{"compound": "one bromine atom introduced into the amorphous Ta2N structure", "system": "in one cell, at the most stable site, with nearby atoms Ta 2.50, Ta 2.74, Ta 2.75, N 2.87, N 2.87, Ta 2.90, Ta 2.91, Ta 2.92 Å away", "method": "DFT (r2SCAN)", "remark": "a most stable site has a host atom moved to another place, and a lower one may have been missed; a learned potential made the glass", "wavenumber of the lowest of three localised bromine modes in a rigid host [cm-1]": 125, "rigid-host ν_vib(Br) for the middle of the three modes [cm-1]": 166, "highest of the three Br vibrational frequencies with host atoms fixed [cm-1]": 238}
{"compound": "non-crystalline Ga2O3", "system": "O atom (bonded to 3 Ga at 1.82 to 2.13 Å), defect-free, quenched sample 8", "method": "r2SCAN with semicore states", "remark": "such values missed their lab check; a learned potential made the glass", "NQCC C_Q for ¹⁷O [MHz]": 6.21}
{"compound": "NH2 on GaAs(100)(2×2) terminated by As dimers carrying one H per dimer", "system": "coverage 0.78 per nm², reacted: NH3 (with H from the surface, unbound)", "method": "HSE06-D3//r2SCAN+rVV10", "remark": "not checked against measurements; other products may be lower", "reactive chemisorption energy, gas-phase reference (negative = exothermic) [eV]": -2.08}
{"compound": "titanium adatom on silver (100)", "method": "r2SCAN+rVV10", "adatom–surface-atom exchange energy [eV]": -0.602}
{"compound": "a free-standing (0001) film of 6 cation layers cut from wurtzite (P63mc) GaN", "system": "2×2 cell, with 2 × (Cl⁻ added on the positive face and H⁺ added on the negative face) per 35 Å² cell", "method": "r2SCAN+rVV10", "remark": "not checked against measurements; unsure, as the film's gap is nearly or fully closed in r2SCAN+rVV10; rough", "triplet–singlet energy difference (positive when the singlet is lower) [eV]": 2.1}
{"compound": "N2O* → NO* + N* on Ru(0001) already carrying 2.9 × 10¹⁴ CH2CHCH2/cm²", "system": "1.02 nm² cell", "method": "harmonic transition-state theory on r2SCAN+rVV10//rev-vdW-DF2", "remark": "the same calculation in rev-vdW-DF2 missed its lab check on clean surfaces' barriers", "200 °C forward rate constant, log10(k/s⁻¹)": 10.8, "300 °C forward rate constant, log10(k/s⁻¹)": 11.2, "400 °C forward rate constant, log10(k/s⁻¹)": 11.5, "log10 of the reverse rate constant in s⁻¹ at 300 °C, per site at unit coverages": -7.5, "base-10 logarithm of the reaction probability per incident gas molecule at 300 °C, if not blocked by the layer": 0.0}
{"compound": "SiGe (F-43m) with Be on 6.25% of the Si sites (1.5×10²¹ cm⁻³)", "system": "ordered alloy, periodic array of neutral dopants, at the undoped r2SCAN lattice, no spin-orbit coupling", "method": "LAK on r2SCAN geometries", "remark": "not checked against measurements", "v_doped/v_undoped (band velocity at the Fermi surface, supercell folding corrected)": 0.99, "unfolded spectral weight at the Fermi wave vector kF [%]": 78, "Be character of the band at the Fermi surface [%]": 3.8, "replaced-atom character of the undoped band at the Fermi surface [%]": 2.6}
{"compound": "Ti2CN", "space_group": "I41/amd", "system": "Cl trapped at a vacancy of C, Cl next to 6 Ti and 5 N and 7 C, one N atom moved from its own site to a site of C, including the vacancy's formation, Cl taken from Cl2 gas, removed C referred to the pure element", "method": "PBEsol on rescaled r2SCAN geometries", "remark": "not checked against measurements", "energy of solution ΔE_sol (ZPE not included) [eV]": 1.45, "solution energy including r2SCAN zero-point energy [eV]": 1.50}
{"compound": "clean Ir(111) surface", "system": "band of the umbrella of CH3 bonded to Pt (2 modes per cell) at the reacting site after the step Pt(MeCp)Me3 → Pt(MeCp)Me2* + Me*, 1.0 nm² cell", "method": "DFT (PBEsol)", "remark": "such values missed their lab check in r2SCAN+rVV10; other bonds also changed, which the equation doesn't show; the product may have lower forms", "intensity-weighted mean harmonic frequency [cm-1]": 1163}
{"compound": "SiMe3(NMe2) adsorbed on bare 4H-SiC(11-20)", "system": "coverage 0.93 per nm², intact", "method": "rev-vdW-DF2//r2SCAN+rVV10", "remark": "the same calculation in r2SCAN+rVV10 missed its lab check; at best metastable, as a reacted form is lower in r2SCAN+rVV10", "Ead (negative values indicate attraction to the surface) [eV]": -1.64}
{"compound": "M-phase (P21/c) HfO2 (001) film with 2 layers of metal ions and vacuum on both sides", "system": "with 2 × (O replaced by 2 F) on each face per 26 Å² cell", "method": "LDA on r2SCAN+rVV10 geometries", "remark": "not checked against measurements; the bare film is only metastable", "reaction energy ΔEr of the pristine film with HF, releasing H2O, per O replaced by 2 F (negative if favourable) [eV]": -2.627}
{"compound": "alpha-quartz silica", "system": "P–Ga complex (PSi–GaSi), charge +1, spin 1/2, about C1 symmetry, nucleus: O with 1 Si at 1.60 Å and 1 Ga at 1.75 Å, 2.92 Å from the atom with the most spin", "method": "hybrid DFT (HSE06)", "remark": "HSE06, which gave the structure, may spread the hole too far", "¹⁷O principal hyperfine coupling constant (smallest in magnitude) [MHz]": 9.73, "intermediate-magnitude principal value of the ¹⁷O hyperfine tensor [MHz]": 9.98, "oxygen-17 hyperfine interaction tensor eigenvalue farthest from zero [MHz]": -23.5, "core correction A1c to the ¹⁷O Fermi-contact hyperfine coupling [MHz]": 9.22}